Calculated properties

Calculations on a nanosheet of BiTeI (P3m1, #156) (2-layer stack) with r²SCAN+SOC yield a directional harmonic mean hole mass ⟨1/mh*⟩⁻¹ of 0.718 m0. With rSCAN, we obtain for ordered In0.5Ga0.5S0.5Se0.5 (R3m, #160) a directional harmonic mean hole mass ⟨1/mh*⟩⁻¹ of 0.327 m0. With GGA-PBEsol, we obtain for Al4As3P (P-43m) a directional harmonic mean hole mass ⟨1/mh*⟩⁻¹ of 0.258 m0, an isotropic shear modulus μ (Hill approximation) of 41.08 GPa, an E_Hill of 104.4 GPa, a highest Gamma-point phonon wavenumber of the calculated cell of 395.1 cm⁻¹, a mixing energy relative to AlAs and AlP in the F-43m structure of 4.760 meV/atom and a Poisson's ratio (Voigt–Reuss–Hill average) of 0.271. With GGA-PBE, we obtain for BaPbSr2Hf4O12 (P4/mmm, #123) (remark: doubtful) a directional harmonic mean hole mass ⟨1/mh*⟩⁻¹ of 1.422 m0. With PBEsol+D3(BJ), we obtain for orthorhombic perovskite MgGeO3 (remark: doubtful) a directional harmonic mean hole mass ⟨1/mh*⟩⁻¹ of 1.415 m0. With GGA-PBEsol, we obtain for B6PN5 (P31m) a directional harmonic mean hole mass ⟨1/mh*⟩⁻¹ of 0.663 m0, an isotropic shear modulus μ (Hill approximation) of 301.0 GPa, an E_Hill of 687.1 GPa, a highest Gamma-point phonon wavenumber of the calculated cell of 1064 cm⁻¹, a mixing energy relative to BN and BP in the P63mc structure of 313.3 meV/atom and a Poisson's ratio (Voigt–Reuss–Hill average) of 0.141. With PBEsol+U, we obtain for AgBiCrMoO8 (I-4, #82) a directional harmonic mean hole mass ⟨1/mh*⟩⁻¹ of 4.913 m0 and a mixing energy relative to AgBiCr2O8 and AgBiMo2O8 in the I-4 structure of -1.419 meV/atom. Calculations on Al2InGa9N12 (P31m, #157) with GGA-PBEsol yield a directional harmonic mean hole mass ⟨1/mh*⟩⁻¹ of 0.451 m0 and a mixing energy relative to InGa3N4 and AlGa3N4 in the P3m1 structure of -12.24 meV/atom. Calculations on a nanosheet of GaSe with r²SCAN+D4 yield a directional harmonic mean hole mass ⟨1/mh*⟩⁻¹ of 3.173 m0. With PBEsol+D3(BJ), we obtain for ordered BiSbSe1.5TeS0.5 (Pm, #6) (remark: doubtful: the gap is so narrow that the bands may be inverted) a directional harmonic mean hole mass ⟨1/mh*⟩⁻¹ of 0.122 m0. With GGA-PBEsol, we obtain for CdYO2Br (P21/m) (remark: doubtful) a directional harmonic mean hole mass ⟨1/mh*⟩⁻¹ of 3.178 m0. With PBE+D3(BJ), we obtain for a nanosheet of 2H-SnS2 (P-3m1, #164) (5-layer stack) a directional harmonic mean hole mass ⟨1/mh*⟩⁻¹ of 1.880 m0. Calculations on ScInGaN3 (P21/m) with GGA-PBE yield a directional harmonic mean hole mass ⟨1/mh*⟩⁻¹ of 0.634 m0, an isotropic shear modulus μ (Hill approximation) of 95.27 GPa, an E_Hill of 243.3 GPa, a Poisson's ratio (Voigt–Reuss–Hill average) of 0.277 and a longitudinal wave velocity of the polycrystalline aggregate of 6.869 km/s. With rev-vdW-DF2, we obtain for a nanosheet of ordered SnS0.5Se0.5 (Amm2, #38) (3-layer stack) (remark: doubtful) a directional harmonic mean hole mass ⟨1/mh*⟩⁻¹ of 0.140 m0. Calculations on ferroelectric LiTaO3 (R3c, #161) with GGA-PBE (remark: doubtful) yield a directional harmonic mean hole mass ⟨1/mh*⟩⁻¹ of 1.949 m0. With GGA-PBEsol, we obtain for ordered Na0.75Li0.25Br0.25Cl0.75 (R3m, #160) (remark: doubtful) a directional harmonic mean hole mass ⟨1/mh*⟩⁻¹ of 2.707 m0. Calculations on Sr4H7F (P-43m, #215) with PBE+D3(BJ) yield a directional harmonic mean hole mass ⟨1/mh*⟩⁻¹ of 0.428 m0, a highest Gamma-point phonon wavenumber of the calculated cell of 999.5 cm⁻¹ and a mixing energy relative to SrF2 and SrH2 in the Fm-3m structure of -0.336 meV/atom. Calculations on CaMgH4 (I4_1md, #109) with AM05 yield a directional harmonic mean hole mass ⟨1/mh*⟩⁻¹ of 1.216 m0. With PBE+D3(BJ), we obtain for a nanosheet of 3R-MoS2 (R3m, #160) (thickness 1 layer) a directional harmonic mean hole mass ⟨1/mh*⟩⁻¹ of 0.579 m0. With GGA-PBE, we obtain for BaSr4Ta2Nb2O15 (P3m1) a directional harmonic mean hole mass ⟨1/mh*⟩⁻¹ of 1.458 m0. Calculations on ordered Hf0.5Zr0.5GeO4 (I-4, #82) with GGA-PBEsol (remark: doubtful) yield a directional harmonic mean hole mass ⟨1/mh*⟩⁻¹ of 1.394 m0. Calculations on CsKSe (F-43m, #216) with revTPSS (remark: doubtful) yield a directional harmonic mean hole mass ⟨1/mh*⟩⁻¹ of 2.165 m0. With GGA-PBEsol, we obtain for LaBiScAlO6 (I-4, #82) a directional harmonic mean hole mass ⟨1/mh*⟩⁻¹ of 1.199 m0. With r²SCAN, we obtain for K2B2ZrO6 (R-3m, #166) (remark: doubtful) a directional harmonic mean hole mass ⟨1/mh*⟩⁻¹ of 1.755 m0.